{"compound": "YInB₂O₆", "space_group": "R3̄, No. 148", "method": "r2SCAN meta-GGA", "shear modulus of elasticity [GPa]": 66.7, "elastic modulus (E) [GPa]": 176, "Poisson's ratio σ": 0.32, "volumetric mass density [g/cc]": 4.77, "B [GPa]": 154, "universal elastic anisotropy index": 0.94}